First-principles data

a single Ru adatom on Co(0001) with 0.25 ML Ga substituted into the top layer was studied in RPBE (remark: the added element's arrangement is assumed), where its energy change on swapping places with a surface atom equals -1.024 eV.
a single Ru adatom on Cu(100) with 0.25 ML Mg substituted into the top layer was studied in r2SCAN+rVV10 (remark: the adatom is metastable, as it's lower once it enters or rearranges the surface; the added element's arrangement is assumed), where its energy change on swapping places with a surface atom equals -0.779 eV.
Within r2SCAN+rVV10, a single Cu adatom on Mo(110) with 0.25 ML Ge substituted into the top layer (remark: the added element's arrangement is assumed) is found to have an energy change on swapping places with a surface atom of -0.086 eV.
a single Mo adatom on W(110) with 0.25 ML Mg substituted into the top layer was studied in r2SCAN+rVV10 (remark: the added element's arrangement is assumed), where its energy change on swapping places with a surface atom equals -1.694 eV.